Calculated properties

Within DFT-PBEsol, orthorhombic Cs2Ru4As3P (space group Amm2) is found to have an energy of formation of -0.44 eV/atom.
Within DFT-r2SCAN, monoclinic CsY5S8 (space group C2/m) is found to have a mean distance from the Y site to its first shell of neighbours of 2.735 Å.
LaCuS2 (space group P63/mmc) was studied in DD-RSH-CAM, where its calculated band gap equals 3.95 eV.
NiAs-type BaO (space group P63/mmc) (-0.8% biaxial strain in the (11-20) plane) was studied in DFT-PBEsol, where its median energy of the optical transitions equals 7.360 eV, its energy relative to the unstrained cell equals 1.183 meV/atom and its mean in-plane stress, positive in tension equals -1.062 GPa.
Within PET-MAD-S 1.6 (machine-learned potential), tetragonal Ti3MoAl2 (space group P4/mmm) (under 6 GPa pressure) is found to have a volume of 15.4 Å³/atom.
Within DFT (LDA), NbWS4 (space group P2/m) is found to have a volume of 17.5 Å³/atom.
tetragonal IrPtAg3Al5 (space group P4mm) (same cell size and shape as IrPtNi3Al5) was studied in DFT-r2SCAN, where its mean distance to the nearest neighbour equals 2.520 Å and its mean distance from the Ag site to its 14 nearest neighbours equals 2.727 Å.
tetragonal Ni3Sn (space group I4/mmm) was studied in PET-OMat-S (machine-learned potential), where its bulk modulus equals 163 GPa.
Rh3Tl4 (space group R-3m) was studied in HSEsol, where its density of states within about 0.2 eV of the Fermi level equals 0.575 states/eV per atom.
Within DFT-PBEsol, orthorhombic Ba2GaBi2 (space group Cmc21) is found to have a volume of 39.0 Å³/atom.
Al3GaNPAs2 (space group Cm) was studied in MGGAC, where its median energy of the optical transitions equals 5.780 eV.
Within WC, LaMn2GeSi (space group I4mm) (+1.5% biaxial strain in the (001) plane, other dimensions held) is found to have a density of states within about 0.2 eV of the Fermi level of 0.646 states/eV per atom, a spin polarisation near the Fermi level of -17.16 %, a largest spin moment on one atom of 1.883 μB, a magnetocrystalline anisotropy (positive for an easy axis) of 0.381 meV/atom, a magnetocrystalline anisotropy per volume (positive for an easy axis) of 3.497 MJ/m³ and an orbital moment of the most magnetic element of 0.045 μB.
Pt5Cu3 (space group R-3m) was studied in DFT-r2SCAN, where its volume equals 14.1 Å³/atom.
Within DFT (LDA), alpha-carbon monoxide (space group P213) is found to have a calculated band gap of 5.25 eV.
Within GFN1-xTB (tight binding), Ge5Si3C6 (space group Cm) (-1% biaxial strain in the (001) plane) is found to have a density of states within about 0.4 eV of the Fermi level of 0.132 states/eV per atom.
Within DFT (LDA), BaYPdNiO5 (space group P4mm) is found to have a density of states within about 0.2 eV of the Fermi level of 0.288 states/eV per atom.